Formula  Space group  Case  Method  Remark  E_surf [J/m^2]
AgPdSc2  P4/mmm, no. 123  (110) slab, 14.1 Å thick layer  r2SCAN+D3(BJ)-ATM  -  1.41
Ti5In2Bi  I4/mmm  (100) surface, 8.4 Å film  vdW-DF3-opt2  doubtful: it includes the strain energy of another functional's geometry  1.44
BaPRu  P4/nmm, no. 129  (100) slab, 6.0 Å thick layer  r2SCAN+rVV10  doubtful: it includes the strain energy of another functional's geometry  1.17
TiTaNbIr  F-43m  (110) surface, 6.7 Å film  r2SCAN  -  2.58
RuSi3Sr  I4mm, no. 107  (100) slab, 8.4 Å thick layer  r2SCAN  -  1.05
Ag3Te2  P-421m, no. 113  (101) slab, 8.3 Å thick layer  r2SCAN  doubtful: this method may have relaxed the cell to another structure than the given one  0.26
CuGa2Hf2  P4/mbm, no. 127  (100) slab, 9.5 Å thick layer  BEEF-vdW  doubtful: it includes the strain energy of another functional's geometry  1.85
NaSr3Sb2H  Immm  (100) surface, 11.8 Å film  PET-MAD-S 1.6 (machine-learned potential)  -  0.95
IrScSn  P-62m, no. 189  (10-10) slab, 13.0 Å thick layer  HSE06  doubtful: it includes the strain energy of another functional's geometry  1.66
tetragonal chromium monoboride  I41/amd, no. 141  (100) slab, 5.8 Å thick layer  SevenNet-l3i5 (machine-learned potential)  -  3.80
Cd3S2Te  Imm2, no. 44  (010) slab, 12.8 Å thick layer  PBEsol  -  0.43
Ge4PdPt2  R-3m, no. 166  (11-20) slab, 9.9 Å thick layer  MS-PBEl  doubtful: it includes the strain energy of another functional's geometry  0.98
C2Hf2NZr  P3m1, no. 156  (11-20) slab, 6.5 Å thick layer  PBEsol  -  3.52
AlCr  P4/nmm, no. 129  (100) slab, 11.9 Å thick layer  HSE06  doubtful: it includes the strain energy of another functional's geometry  2.69
Mg6Y2Zr  P6/mmm, no. 191  (10-10) slab, 7.7 Å thick layer  r2SCAN  -  0.96
GeMgMn  P4/nmm, no. 129  (100) slab, 9.6 Å thick layer  r2SCAN  doubtful: it includes the strain energy of another functional's geometry  1.23
CuLuO2  R-3m, no. 166  (11-20) slab, 3.4 Å thick layer  r2SCAN+rVV10  -  1.13
AuPdScZn  F-43m, no. 216  (110) slab, 13.5 Å thick layer  HISS+SOC  doubtful: it includes the strain energy of another functional's geometry  1.24
Al5Co2Hf  I4/mmm, no. 139  (100) slab, 7.9 Å thick layer  r2SCAN  -  2.22
GaInNSb  Pmn21, no. 31  (100) slab, 9.6 Å thick layer  r2SCAN+SOC  -  0.30
Ag3In3Zn  P63/mmc, no. 194  (0001) slab, 11.1 Å thick layer  r2SCAN+D3(BJ)-ATM  -  0.92
Ce2Ru2Al  Cmce  (110) surface, 10.1 Å film  PBEsol  doubtful: the cells may differ in a second way, such as a distortion that only some of them made, so their differences needn't come from the stated change  1.37
ordered Hf0.5Ti0.5Se2  Imma, no. 74  (110) slab, 5.2 Å thick layer  MACE-MPA-0 (machine-learned potential)  -  0.26
Cd2HgO3  Imm2, no. 44  (010) slab, 5.4 Å thick layer  SevenNet-0 (machine-learned potential)  -  0.62
Ag2CdS4Si  I-42m, no. 121  (100) slab, 13.8 Å thick layer  PBEsol  -  0.69
CoFe4Mn  P3m1, no. 156  (11-20) slab, 3.6 Å thick layer  r2SCAN  doubtful: a missing or small moment may come from starting with too little spin, or none  3.75
Mn2CoZn  P4mm  (110) surface, 6.0 Å film  PBEsol  -  2.63
Al5Ga2N7  C2/m, no. 12  (100) slab, 9.1 Å thick layer  PET-MAD-S 1.6+D3(BJ) (machine-learned potential)  doubtful: the cells may differ in a second way, such as a distortion that only some of them made, so their differences needn't come from the stated change  2.07
GaTi3  Pmmn, no. 59  (001) slab, 10.2 Å thick layer  HSE06  doubtful: it includes the strain energy of another functional's geometry  2.04
Ba2BiNbO6  C2/m  (010) surface, 9.0 Å film  r2SCAN+rVV10  -  1.03
MgNi6In5  C2/m  (100) surface, 13.1 Å film  SevenNet-l3i5 (machine-learned potential)  -  0.76
BaBr6Ca2  P-31m, no. 162  (11-20) slab, 11.0 Å thick layer  PBEsol  -  0.25